DFT results

Compound	System	Theory	Remark	Result
β-phase Ga$_{2}$O$_{3}$ (C2/m) doped on Ga sites to Pb/(Pb + Ga) = 1.67 at.% (6.3×10²⁰ Pb atoms/cm³)	periodically repeated neutral dopants, site with 6 O neighbors and point symmetry m, r2SCAN lattice constants of the pristine host, no SOC	r2SCAN meta-GGA	not checked against measurements; another form is close in energy, and other methods may prefer it; the conduction band edge is ill-defined	doping-induced shift of the lowest level of the split conduction band edge (minority spin) -0.472 eV; spectral wt. (lowest CB-edge sublevel, minority spin) 56 %; shift due to doping of the second-lowest minority-spin level arising from the splitting of the conduction band minimum (CBM) 0.469 eV; spectral weight of the 2nd-lowest sublevel of the split CB edge for minority spin 43 %
AlN (P63mc) at a doping level of 1.3×10²¹ cm⁻³ (2.78% substitution of N by S)	neutral dopants repeated periodically, r2SCAN lattice constants of the undoped host, site symmetry m (C$_{s}$), SOC neglected	TASK on r2SCAN geometries	not checked against measurements	doping-induced shift of the lowest sublevel of the split conduction band edge (majority spin) -1.691 eV; spectral weight of the lowest-energy component of the split conduction band edge E$_{c}$ for majority-spin electrons 12 %; 2nd-lowest majority-spin CBM sublevel shift (doped minus undoped) 0.073 eV; spectral weight of the second-lowest level into which the conduction band edge splits, majority spin 77 %
I-doped 2H-WS$_{2}$ (P63/mmc, 6.25% of S sites substituted, 2.3×10²¹ cm⁻³)	ordered uncharged dopants in a bulk layered crystal, r2SCAN+rVV10-optimized lattice of the undoped material, spin-orbit effects ignored	TASK on r2SCAN+rVV10 geometries	not checked against measurements	conduction band edge shift ΔE$_{c}$ on doping (lowest split level) -0.545 eV; spectral weight of the lowest sublevel of the split CBM 26 %; energy of the second-lowest split conduction-band-edge level in the doped crystal relative to the undoped edge -0.153 eV; spectral weight of the first excited sublevel of the split conduction band minimum (CBM) 55 %
P-4m2 InAlP$_{2}$ doped with 1.4×10^21 cm^-3 O on P sites (6.25% substitution)	periodically doped ordered alloy, neutral impurities, r2SCAN cell parameters from before doping, excluding SOC	TASK on r2SCAN geometries	not checked against measurements	doping-induced shift of the lowest sublevel of the split conduction band edge (majority spin) 0.107 eV; spectral weight of the lowest-energy component of the split conduction band edge E$_{c}$ for majority-spin electrons 48 %; 2nd-lowest majority-spin CBM sublevel shift (doped minus undoped) 0.182 eV; spectral weight of the second-lowest level into which the conduction band edge splits, majority spin 24 %; shift on doping of the third-lowest level of the split conduction band edge (majority spin) 0.391 eV; percentage spectral weight of the third-lowest split CBM level, majority-spin channel 10 %
crystalline InGaZnO$_{4}$ (R3m) at a substitutional Pb doping level of 3.1×10²¹/cm³ (Ga-site fraction 25%)	host crystal with unmixed Ga and Zn layers at its undoped r2SCAN lattice constants, regularly spaced neutral dopants, without spin-orbit effects	HSE06 on r2SCAN geometries	not checked against measurements; its carriers are neither clearly free nor bound; the conduction band edge is ill-defined	doping-induced shift of the lowest sublevel of the split conduction band edge (majority spin) -1.679 eV; spectral weight of the lowest-energy component of the split conduction band edge E$_{c}$ for majority-spin electrons 66 %; 2nd-lowest majority-spin CBM sublevel shift (doped minus undoped) 1.316 eV; spectral weight of the second-lowest level into which the conduction band edge splits, majority spin 32 %